Computed values

Formula & Method & Remark & Allen-Feldman thermal conductivity at 300 K [W/(m K)] & Thermal diffusivity at 300 K [mm²/s] \\
\hline
amorphous (Li$_2$O)$_{0.05}$(GeO$_2$)$_{0.95}$ & r2SCAN+rVV10 & a learned potential made the glass; the cells have voids; this method failed its lab check; its conductivities tend to be low & 0.573 & 0.303 \\
amorphous Ta$_{0.52}$Zn$_{0.19}$Ti$_{0.17}$Ge$_{0.12}$O$_{2.07}$ & r2SCAN+rVV10 & a learned potential made the glass; this method failed its lab check; its conductivities tend to be low & 0.737 & 0.311 \\
amorphous Ge$_8$Se$_{14}$Te$_{78}$ & r2SCAN+rVV10 & a learned potential made the glass; this method failed its lab check; its conductivities tend to be low & 0.139 & 0.121 \\
amorphous La$_{0.65}$Al$_{0.35}$O$_{1.5}$ & r2SCAN+rVV10 & a learned potential made the glass; this method failed its lab check; its conductivities tend to be low & 0.734 & 0.346 \\
amorphous GeSe & r2SCAN+rVV10 & a learned potential made the glass; this method failed its lab check; its conductivities tend to be low & 0.205 & 0.137 \\
amorphous Sn65In21Zn14 oxide & r2SCAN+rVV10 & a learned potential made the glass; this method failed its lab check; its conductivities tend to be low & 0.793 & 0.321 \\
amorphous Nb$_{0.66}$Ti$_{0.21}$Ta$_{0.13}$O$_{2.395}$ & r2SCAN+rVV10 & a learned potential made the glass; this method failed its lab check; its conductivities tend to be low & 0.778 & 0.360 \\
amorphous As$_{26}$Sb$_{40}$Se$_{34}$ & r2SCAN+rVV10 & a learned potential made the glass; this method failed its lab check; its conductivities tend to be low & 0.180 & 0.130 \\
amorphous As$_6$Se$_{94}$ & r2SCAN+rVV10 & a learned potential made the glass; this method failed its lab check; its conductivities tend to be low & 0.136 & 0.107 \\
amorphous As$_{39}$Ge$_{24}$Se$_{37}$ & r2SCAN+rVV10 & a learned potential made the glass; this method failed its lab check; its conductivities tend to be low & 0.168 & 0.117 \\
amorphous Ga76Zn24 oxide & r2SCAN+rVV10 & a learned potential made the glass; this method failed its lab check; its conductivities tend to be low & 0.823 & 0.322 \\
amorphous In$_{0.74}$Hf$_{0.26}$O$_{1.63}$ & r2SCAN+rVV10 & a learned potential made the glass; this method failed its lab check; its conductivities tend to be low & 0.807 & 0.322 \\
amorphous Al54Y24Si17B5 oxide & r2SCAN+rVV10 & a learned potential made the glass; this method failed its lab check; its conductivities tend to be low & 0.986 & 0.435 \\
amorphous Ge$_{44}$S$_{30}$Si$_{13}$Te$_{13}$ & r2SCAN+rVV10 & a learned potential made the glass; this method failed its lab check; its conductivities tend to be low & 0.221 & 0.154 \\
amorphous Si$_{0.67}$Li$_{0.33}$O$_{1.505}$ & r2SCAN+rVV10 & a learned potential made the glass; this method failed its lab check; its conductivities tend to be low & 1.01 & 0.501 \\
amorphous Si–C–H (64 at.% Si, 11 at.% C and 25 at.% H, 2.160 g/cc) & r2SCAN+rVV10 & a learned potential made the glass; the alloy has partly unmixed; this method failed its lab check; its conductivities tend to be low & 0.620 & 0.353 \\
amorphous Si$_{0.52}$Al$_{0.28}$B$_{0.2}$O$_{1.76}$ & r2SCAN+rVV10 & a learned potential made the glass; this method failed its lab check; its conductivities tend to be low & 0.872 & 0.470 \\
amorphous C–H (94 at.% C and 6 at.% H, 3.468 g/cc) & r2SCAN+rVV10 & a learned potential made the glass; the glass is under strong stress; this method failed its lab check; its conductivities tend to be low & 2.65 & 1.37 \\
amorphous SiZrO$_x$N$_y$ (Si:Zr = 87:13, O:N = 43:57) & r2SCAN+rVV10 & a learned potential made the glass; this method failed its lab check; its conductivities tend to be low & 1.06 & 0.520 \\
amorphous Zn$_{0.58}$Ga$_{0.32}$Si$_{0.1}$O$_{1.26}$ & r2SCAN+rVV10 & a learned potential made the glass; this method failed its lab check; its conductivities tend to be low & 0.736 & 0.288 \\
amorphous Si$_{0.47}$Al$_{0.29}$Li$_{0.17}$Ba$_{0.07}$O$_{1.53}$ & r2SCAN+rVV10 & a learned potential made the glass; this method failed its lab check; its conductivities tend to be low & 0.930 & 0.460 \\
amorphous Sb17Se73S10 & r2SCAN+rVV10 & a learned potential made the glass; this method failed its lab check; its conductivities tend to be low & 0.136 & 0.104 \\
amorphous Ge$_6$S$_{50}$Te$_{44}$ & r2SCAN+rVV10 & a learned potential made the glass; this method failed its lab check; its conductivities tend to be low & 0.139 & 0.111 \\
amorphous As$_{30}$Sb$_{24}$Se$_{20}$Te$_{26}$ & r2SCAN+rVV10 & a learned potential made the glass; this method failed its lab check; its conductivities tend to be low & 0.153 & 0.119 \\
amorphous Hf$_{0.85}$Mg$_{0.1}$La$_{0.05}$O$_{1.875}$ & r2SCAN+rVV10 & a learned potential made the glass; this method failed its lab check; its conductivities tend to be low & 0.843 & 0.329 \\
amorphous As$_{48}$Ga$_{17}$Se$_{35}$ & r2SCAN+rVV10 & a learned potential made the glass; the alloy has partly unmixed; this method failed its lab check; its conductivities tend to be low & 0.177 & 0.120 \\
amorphous Si50Ca40P10 oxide & r2SCAN+rVV10 & a learned potential made the glass; this method failed its lab check; its conductivities tend to be low & 0.779 & 0.389 \\
amorphous Ti$_{0.88}$Si$_{0.12}$O$_2$ & r2SCAN+rVV10 & a learned potential made the glass; this method failed its lab check; its conductivities tend to be low & 1.16 & 0.454 \\
an amorphous solid of 72.2% SiO2, 27.8% Na2O by moles & r2SCAN+rVV10 & a learned potential made the glass; this method failed its lab check; its conductivities tend to be low & 0.800 & 0.400 \\
amorphous Ti$_{0.61}$Al$_{0.39}$O$_{1.805}$ & r2SCAN+rVV10 & a learned potential made the glass; this method failed its lab check; its conductivities tend to be low & 1.37 & 0.516 \\
amorphous As$_{25}$Ge$_{41}$Se$_{34}$ & r2SCAN+rVV10 & a learned potential made the glass; this method failed its lab check; its conductivities tend to be low & 0.206 & 0.136 \\
amorphous Si$_{0.64}$Ge$_{0.36}$O$_2$ & r2SCAN+rVV10 & a learned potential made the glass; this method failed its lab check; its conductivities tend to be low & 0.733 & 0.428 \\